- monoclinic PdPt₂Ni₄ [C2/m, no. 12]: PET-OMat-S (machine-learned potential) atomic volume 12.9 Å³/atom